Li2PtP2 (P4/mbm) by r2SCAN meta-GGA => enthalpy of formation -0.80 eV atom⁻¹
AlBa$_{2}$Si$_{3}$ (Cm) by optB86b-vdW => enthalpy of formation -0.44 eV atom⁻¹
BiPtCa$_{2}$ (P4/mmm) by GGA-PBE => enthalpy of formation -0.70 eV atom⁻¹
Zn$_{2}$Au$_{4}$Ca (I4/mmm) by r2SCAN+rVV10 => enthalpy of formation -0.48 eV atom⁻¹
Os$_{2}$YSiC (Cmcm) by r2SCAN meta-GGA => enthalpy of formation -0.59 eV atom⁻¹
TeIBr (P2$_{1}$/c) by optB86b-vdW => enthalpy of formation -0.07 eV atom⁻¹
BiBaNaTe (P2$_{1}$/m) by r2SCAN+rVV10 => enthalpy of formation -1.22 eV atom⁻¹
Ti$_{3}$Ca$_{2}$O$_{8}$ (C2/m) by r2SCAN meta-GGA => enthalpy of formation -3.42 eV atom⁻¹
Pd$_{4}$H$_{3}$ (R$\bar{3}$m) by r2SCAN meta-GGA => enthalpy of formation -0.06 eV atom⁻¹
Zn$_{2}$RbSb$_{2}$ (I4/mmm) by r2SCAN+rVV10 => enthalpy of formation -0.33 eV atom⁻¹
PdSrH$_{3}$ (Pm$\bar{3}$m) by r2SCAN meta-GGA => enthalpy of formation -0.58 eV atom⁻¹
TaBiSr$_{2}$O$_{6}$ (P$\bar{1}$) by HSE06 hybrid DFT => enthalpy of formation -2.58 eV atom⁻¹
PtGeS (Pmn2$_{1}$) by r2SCAN meta-GGA => enthalpy of formation -0.65 eV atom⁻¹
Bi$_{2}$LaTe$_{3}$I$_{3}$ (P31m) by HSE06+D3 => enthalpy of formation -0.81 eV atom⁻¹
Ni$_{2}$BaRaO$_{6}$ (P$\bar{6}$m2) by r2SCAN meta-GGA => enthalpy of formation -1.92 eV atom⁻¹
CsP$_{2}$ (P2$_{1}$/m) by r2SCAN+rVV10 => enthalpy of formation -0.49 eV atom⁻¹
Sc$_{2}$MgSe$_{4}$ spinel by r2SCAN+rVV10 => enthalpy of formation -1.83 eV atom⁻¹
SnNa$_{3}$ (Immm) by r2SCAN meta-GGA => enthalpy of formation -0.19 eV atom⁻¹
Pt$_{2}$O$_{3}$F$_{2}$ (C2/m) by r2SCAN meta-GGA => enthalpy of formation -0.84 eV atom⁻¹
BaBC$_{7}$ (P$\bar{6}$m2) by GGA-PBEsol => enthalpy of formation -0.16 eV atom⁻¹
Ti$_{4}$O$_{7}$ (C2/m) by r2SCAN+rVV10 => enthalpy of formation -3.28 eV atom⁻¹ [measured: Ti4O7 (β): formation enthalpy = -3404.5 kJ/mol, or -3.2078 eV/atom (298 K)]
Ag$_{2}$LiNaTe$_{2}$ (Pmc2$_{1}$) by r2SCAN+rVV10 => enthalpy of formation -0.60 eV atom⁻¹
Pd$_{2}$K$_{5}$As$_{2}$ (Cmcm) by r2SCAN+rVV10 => enthalpy of formation -0.41 eV atom⁻¹
H$_{3}$O$_{5}$LiSe (Cc) by r2SCAN meta-GGA => enthalpy of formation -1.11 eV atom⁻¹